First-principles data

Mo(CO)6 on m-HfO2(-111) bearing 2.3 singly coordinated OH, 2.3 bridging OH and 2.3 molecular H2O per nm² (molecular adsorption, coverage 0.76 nm⁻²) was studied in ωB97M-V//r2SCAN+rVV10 (remark: not checked against measurements), where its adsorption energy (negative if bound) equals -0.68 eV.
Within ωB97M-V//r2SCAN+rVV10, atomic Br adsorbed on fluorinated α-Al2O3(0001), with 15.3 bridging F per nm² (coverage of 0.73 × 10¹⁴ cm⁻²) (remark: not checked against measurements) is found to have an adsorption energy (negative if bound) of -0.11 eV and an adsorption energy (against half a free Br2 molecule) of 0.91 eV.
MoF4 on β-Mo2N(001) with both Mo and N atoms in the terminating layer was studied in r2SCAN+rVV10//rev-vdW-DF2 (remark: the same calculation in rev-vdW-DF2 missed its lab check; may include the slab's own magnetism), where its adsorption energy (negative if bound) equals -5.93 eV and its formation energy (against Mo(s), HF(g) and H2(g)) equals -5.94 eV.
Within RPBE//rev-vdW-DF2, Ti(C6H6)2/C54-TiSi2(111) (Si-terminated, Si precoverage 15.4 nm⁻²) (lateral cell area: 1.82 nm²) (remark: the same calculation in rev-vdW-DF2 missed its lab check on clean surfaces; the surface itself rearranges; the layer is metastable) is found to have an adsorption energy (negative if bound) of -0.05 eV and a change in adsorption energy from the clean surface (positive if weaker) of -0.29 eV.
tBuNH2 adsorbed on amorphous SiO2 with 4.1 OH per nm² (molecular adsorption, coverage 0.69 nm⁻²) was studied in ωB97M-V//r2SCAN+rVV10 (remark: the same calculation in r2SCAN+rVV10 missed its lab check; one small patch, and a learned potential made the glass; the surface is metastable, as it has a lower form; at best metastable, as a reacted form is lower in r2SCAN+rVV10), where its adsorption energy (negative if bound) equals -1.15 eV.
Within RPA+rSE@PBEsol//r2SCAN+rVV10, PH3 on a β-Si3N4(0001) substrate with NH2 and NH areal densities of 6.0 and 6.0 nm⁻², respectively (molecular adsorption, coverage 0.67 nm⁻²) (remark: not checked against measurements) is found to have an adsorption energy (negative if bound) of -0.22 eV.
c-C(CHCH2)CHCHCHCHCH/Ru(0001) was studied in r2SCAN+rVV10//rev-vdW-DF2 (remark: the same calculation in rev-vdW-DF2 missed its lab check), where its adsorption energy (negative if bound) equals -4.32 eV and its formation energy (against CH4(g) and H2(g)) equals 5.81 eV.
Hf(OiPr)4 adsorbed on Si(100)-(2×1), with one Cl on each dimer atom (molecular adsorption, coverage 0.42 nm⁻²) was studied in rev-vdW-DF2//r2SCAN+rVV10 (remark: not checked against measurements; counts from the monomer, though the vapour can be largely dimers), where its adsorption energy (negative if bound) equals -0.72 eV.
Within r2SCAN+rVV10, MoO2Cl2 adsorbed on fluorinated rutile SnO2(110) with 4.7 terminal and 4.7 bridging F per nm² (molecular adsorption, coverage 0.78 nm⁻²) (remark: not checked against measurements; depends on the slab's thickness; at best metastable, as a reacted form is lower in r2SCAN+rVV10) is found to have an adsorption energy (negative if bound) of -0.73 eV.
SiF3I adsorbed on Ni-terminated δ-Ni2Si(100) (axes b < a < c) was studied in rev-vdW-DF2 (remark: this method missed its lab check), where its adsorption energy (negative if bound) equals -0.79 eV and its formation energy (against HF(g), SiH4(g), HI(g) and H2(g)) equals -5.22 eV.
SiMe4 adsorbed on bare Rh(111) (molecular adsorption, coverage 1.01 nm⁻²) was studied in r2SCAN+rVV10 (remark: this method missed its lab check), where its adsorption energy (negative if bound) equals -0.65 eV.
Within RPBE//rev-vdW-DF2, SiH3F* on Si-terminated Mo3Si(110) (remark: the same calculation in rev-vdW-DF2 missed its lab check) is found to have an adsorption energy (negative if bound) of -0.99 eV and a formation energy (against HF(g), SiH4(g) and H2(g)) of -1.97 eV.
Within rev-vdW-DF2, HfF4 on TiN(111) with θ(O) = 1 ML in the next N lattice positions and θ(H) = 1/3 ML on top of the O (molecular adsorption, coverage 1.08 nm⁻²) (remark: not checked against measurements; an idealized termination) is found to have an adsorption energy (negative if bound) of -1.57 eV.
CH3CH2CH2CH3 on Al-terminated θ-CuAl2(001) was studied in RPBE//rev-vdW-DF2 (remark: the same calculation in rev-vdW-DF2 missed its lab check), where its adsorption energy (negative if bound) equals 0.16 eV and its formation energy (against CH4(g) and H2(g)) equals 2.54 eV.
CH3CH2I adsorbed on Cu(111) was studied in r2SCAN+rVV10//rev-vdW-DF2 (remark: the same calculation in rev-vdW-DF2 missed its lab check), where its adsorption energy (negative if bound) equals -0.88 eV and its formation energy (against CH4(g), HI(g) and H2(g)) equals 0.51 eV.
AlBr on Mo(321) was studied in rev-vdW-DF2 (remark: this method missed its lab check; some starts fell apart, so it may be short-lived), where its adsorption energy (negative if bound) equals -3.80 eV and its formation energy (against Al(s), HBr(g) and H2(g)) equals -3.42 eV.
W(110) with adsorbed CH3 and no other surface species or termination layer (molecular adsorption, coverage 0.88 nm⁻²) was studied in r2SCAN+rVV10 (remark: this method missed its lab check), where its adsorption energy (negative if bound) equals -2.75 eV.
clean InAs(110) with adsorbed TiCl4 (molecular adsorption, coverage 0.64 nm⁻²) was studied in HSE06-D3//r2SCAN+rVV10 (remark: the same calculation in r2SCAN+rVV10 missed its lab check), where its adsorption energy (negative if bound) equals -1.32 eV.
NiCp2 adsorbed on Ni(111) was studied in rev-vdW-DF2 (remark: this method missed its lab check), where its adsorption energy (negative if bound) equals -1.74 eV and its formation energy (against Ni(s), CH4(g) and H2(g)) equals 11.17 eV.
Cl(ads) on bare GaSb(110), atomic adsorption (coverage of 0.63 × 10¹⁴ cm⁻²) was studied in r2SCAN+rVV10 (remark: this method missed its lab check; a self-trapped state could be lower; the gap nearly closes, so it's sensitive to the cell and method), where its adsorption energy (negative if bound) equals -3.00 eV and its adsorption energy (against half a free Cl2 molecule) equals -1.70 eV.
SiMe3(NHSiMe3) adsorbed on bare AlN(10-10) (molecular adsorption, coverage 0.59 nm⁻²) was studied in ωB97M-V//r2SCAN+rVV10 (remark: not checked against measurements; at best metastable, as a reacted form is lower in r2SCAN+rVV10), where its adsorption energy (negative if bound) equals -2.26 eV.
Within RPBE-D3//r2SCAN+rVV10, ZnCl2 on am-InGaZnO4 with a surface OH concentration of 6.9×10¹⁴ cm⁻² (molecular adsorption, coverage 0.86 nm⁻²) (remark: not checked against measurements; one small patch, and a learned potential made the glass; the surface is metastable, as it has a lower form; a bond of the surface opens) is found to have an adsorption energy (negative if bound) of -1.73 eV.
HCl adsorbed on fluorinated MgO(111), with 13.1 bridging F per nm² (molecular adsorption, coverage 1.09 nm⁻²) was studied in HSE06-D3//r2SCAN+rVV10 (remark: not checked against measurements), where its adsorption energy (negative if bound) equals -0.19 eV.
Within r2SCAN+rVV10, W(CO)6 adsorbed on Si0.5Ge0.5(100) with OH on the Si and H on the Ge of each dimer, on alternate sides of the row (molecular adsorption, coverage 0.82 nm⁻²) (remark: not checked against measurements; one random arrangement of the alloy) is found to have an adsorption energy (negative if bound) of -0.63 eV.